Simulation summary

With DFT-r2SCAN, we obtain for SrPtGeSi2 in No. 107 a wavelength of the reflectance dip of 490 nm and a reflectance at the local minimum of the reflection spectrum of 45 %.

With DFT-r2SCAN, we obtain for Y2Cu4AgGa3 in P-4m2 a wavelength of the reflectance dip of 420 nm and a reflectance at the local minimum of the reflection spectrum of 33 %.

Calculations on Ba2Au4GeSb3 in No. 115 with r2SCAN+rVV10 yield a wavelength of the reflectance dip of 720 nm and a reflectance at the local minimum of the reflection spectrum of 44 %.

With DFT-r2SCAN, we obtain for Zr2CuSb3 in No. 115 a wavelength of the reflectance dip of 560 nm and a reflectance at the local minimum of the reflection spectrum of 42 %.

Calculations on Ca2TiPt4Ge3 in No. 115 with DFT-r2SCAN yield a wavelength of the reflectance dip of 670 nm and a reflectance at the local minimum of the reflection spectrum of 46 %.

Calculations on ScPdPt in No. 63 with DFT-r2SCAN yield a wavelength of the reflectance dip of 390 nm and a reflectance at the local minimum of the reflection spectrum of 48 %.

With DFT-r2SCAN, we obtain for Sc8As3Te4Se in R-3m a wavelength of the reflectance dip of 460 nm and a reflectance at the local minimum of the reflection spectrum of 29 %.

With DFT-r2SCAN, we obtain for MnCoCuZn in No. 216 a wavelength of the reflectance dip of 430 nm and a reflectance at the local minimum of the reflection spectrum of 35 %.

With DFT-r2SCAN, we obtain for ErOsB4 in No. 55 a wavelength of the reflectance dip of 690 nm and a reflectance at the local minimum of the reflection spectrum of 37 %.

Calculations on Mg3Pd in P63/mmc with DFT-r2SCAN yield a wavelength of the reflectance dip of 400 nm and a reflectance at the local minimum of the reflection spectrum of 54 %.

With DFT-r2SCAN, we obtain for Hf3Rh2C2 in I4/mmm a wavelength of the reflectance dip of 460 nm and a reflectance at the local minimum of the reflection spectrum of 40 %.

With DFT-r2SCAN, we obtain for Ca2ZnAl in No. 225 a wavelength of the reflectance dip of 640 nm and a reflectance at the local minimum of the reflection spectrum of 45 %.

Calculations on Hf2CP in No. 166 with DFT-r2SCAN yield a wavelength of the reflectance dip of 480 nm and a reflectance at the local minimum of the reflection spectrum of 37 %.

Calculations on Cs2Hg5 in No. 12 with DFT-r2SCAN yield a wavelength of the reflectance dip of 700 nm and a reflectance at the local minimum of the reflection spectrum of 29 %.

Calculations on YSnTe in No. 129 with r2SCAN+rVV10 yield a wavelength of the reflectance dip of 520 nm and a reflectance at the local minimum of the reflection spectrum of 28 %.

With DFT-r2SCAN, we obtain for TiPt2Zn in No. 139 a wavelength of the reflectance dip of 740 nm and a reflectance at the local minimum of the reflection spectrum of 49 %.